Computed values

When NaLiCO₃ (space group C2/m, #12) is calculated with r²SCAN, the D_calc is 2.61 g/cm³, the ΔE vs. competing phases is 24 meV/atom and the cohesive energy per atom is 5.05 eV per atom.
Experimentally, Ca(N3)2 (Fddd) has a density of 2.2 g/cm³. When Ca(N₃)₂ (space group Fddd, #70) is calculated with r²SCAN, the D_calc is 2.24 g/cm³, the ΔE vs. competing phases is 86 meV/atom and the cohesive energy per atom is 4.60 eV per atom.
When ThCu2Sb2 (space group P-3m1) is calculated with r2SCAN+rVV10, the D_calc is 8.62 g/cm³, the cohesive energy per atom is 4.51 eV per atom and the density of states at the Fermi level is 0.10 per eV per atom.
When Th2PaSbO5 (space group P4/nmm) is calculated with r2SCAN+rVV10, the D_calc is 10.16 g/cm³, the cohesive energy per atom is 7.59 eV per atom and the density of states at the Fermi level is 0.25 per eV per atom.
When TlSbO₂ (space group C2/m, #12) is calculated with r2SCAN+rVV10, the D_calc is 7.42 g/cm³ and the cohesive energy per atom is 3.92 eV per atom.
When Ta₂NbCl₇ (space group I4/mmm, #139) is calculated with r2SCAN+rVV10, the D_calc is 4.86 g/cm³, the ΔE vs. competing phases is 42 meV/atom and the cohesive energy per atom is 4.80 eV per atom.
We ran r2SCAN+rVV10 on Lu2NI2F (space group P-4m2) and found that its D_calc is 7.73 g/cm³, its ΔE vs. competing phases is 121 meV/atom and its cohesive energy per atom is 5.23 eV per atom.
When AgTi₂TaS₆ (space group R3̄, #148) is calculated with r²SCAN, the D_calc is 4.86 g/cm³, the ΔE vs. competing phases is 26 meV/atom, the cohesive energy per atom is 5.03 eV per atom and the density of states at the Fermi level is 0.48 per eV per atom.
When PaIr₃B₂ (space group P6/mmm, #191) is calculated with DFT-LDA, the D_calc is 17.55 g/cm³ and the density of states at the Fermi level is 0.53 per eV per atom.
We ran r²SCAN on SmCoC2 (space group Amm2) and found that its D_calc is 7.72 g/cm³, its ΔE vs. competing phases is 16 meV/atom and its density of states at the Fermi level is 0.33 per eV per atom.
We ran r2SCAN+rVV10 on GaOCl (space group P4/nmm) and found that its D_calc is 3.63 g/cm³, its ΔE vs. competing phases is 51 meV/atom and its cohesive energy per atom is 4.15 eV per atom.
We ran r²SCAN on LuRh₆SiP₃ (space group P6̄m2, #187) and found that its D_calc is 9.81 g/cm³, its ΔE vs. competing phases is 10 meV/atom, its cohesive energy per atom is 5.72 eV per atom and its density of states at the Fermi level is 0.46 per eV per atom.
In the lab, ZrB2 (P6/mmm) shows a density of 6.1 g/cm³ (pore-free) and a cohesive energy of 484.15 kcal/mol (derived from the formation enthalpy). When AlB2-type ZrB₂ (space group P6/mmm, #191) is calculated with r²SCAN, the D_calc is 6.07 g/cm³, the ΔE vs. competing phases is -279 meV/atom, the cohesive energy per atom is 7.09 eV per atom and the density of states at the Fermi level is 0.09 per eV per atom.
We ran r²SCAN on wolframite-type GaTaO₄ and found that its D_calc is 8.22 g/cm³, its ΔE vs. competing phases is -15 meV/atom and its cohesive energy per atom is 6.38 eV per atom.
When BaAg₄S₃ (space group P1̄, #2) is calculated with r2SCAN+rVV10, the D_calc is 6.00 g/cm³ and the cohesive energy per atom is 3.69 eV per atom.
We ran r2SCAN+D4 on LaTeBr (space group Pmmn) and found that its D_calc is 4.82 g/cm³ and its ΔE vs. competing phases is 85 meV/atom.